Formula, Symmetry, System, Functional, Remark, Result
WO3 (tungsten oxide), "P2_1/c, #14", Mg_i, DD-RSH-CAM, -, "distance from the Mg atom to its nearest neighbour, O (charge +2) 2.14 Å; distance from the Mg atom to its nearest neighbour, O (charge +1) 2.13 Å"
O_i near the a-Al2O3/a-InGaZnO4 interface, -, "distance to interface 1 = 0.5 Å, in a-InGaZnO4, CN(O) = 1 at q = +2, CN(Ga) = 2 and CN(Zn) = 1 at q = -2", HISS, one site in one model; a metastable level in HSE06; includes a wider rearrangement of the stack; the defect moves or rebonds away from this site; the same calculation in HSE06 missed its lab check, transition level above valence band of amorphous InGaZnO4 (0/-1) 2.54 eV